Computed values

* VTaO₄ (space group R3̄m, no. 166): PET-OMat-S+D3(BJ) (machine-learned potential) lowest zone-center optical phonon frequency (negative if imaginary) 79.12 cm^-1
* Zn₄Te₃S (space group Cm, no. 8): PET-OMat-S+D3(BJ) (machine-learned potential) lowest zone-center optical phonon frequency (negative if imaginary) 32.15 cm^-1
* TlAlPAs (space group R3m): PET-OMat-S (machine-learned potential) lowest zone-center optical phonon frequency (negative if imaginary) 52.46 cm^-1
* Al₃PAs₂ (space group I4̄m2, no. 119): MACE-MPA-0 (machine-learned potential) lowest zone-center optical phonon frequency (negative if imaginary) 100.6 cm^-1
* K₈GaNbO₈ (space group C2/m, no. 12): SevenNet-l3i5 (machine-learned potential) lowest zone-center optical phonon frequency (negative if imaginary) -180.0 cm^-1
* Sc2ZnSiO6 (space group P21/c): rigid-ion Morse (force field) lowest zone-center optical phonon frequency (negative if imaginary) 86.41 cm^-1
* epsilon-FeSi (space group P2₁3, no. 198), +1.6% uniaxial strain along [111]: DFT-PBEsol lowest zone-center optical phonon frequency (negative if imaginary) 209.8 cm^-1
* In₂GaAlO₆ (space group P6̄m2, no. 187): SevenNet-l3i5 (machine-learned potential) lowest zone-center optical phonon frequency (negative if imaginary) 85.58 cm^-1
* hexagonal GaN, +2.4% biaxial strain in the (10-10) plane, other dimensions held: GFN1-xTB (tight binding) lowest zone-center optical phonon frequency (negative if imaginary) 98.33 cm^-1
* O3-NaScO2 (space group R-3m), +3% biaxial strain in the (0001) plane: DFT-PBEsol lowest zone-center optical phonon frequency (negative if imaginary) 155.1 cm^-1, direction-averaged optical dielectric constant 3.910, orientationally averaged refractive index in the long-wavelength limit 1.977, refractive index difference ne − no -0.304
* RePtS4 (space group P2/m): DFT (LDA) lowest zone-center optical phonon frequency (negative if imaginary) 102.7 cm^-1
* Ru₂Ir₅Co₅ (space group P3m1, no. 156): PET-OMat-S (machine-learned potential) lowest zone-center optical phonon frequency (negative if imaginary) 32.42 cm^-1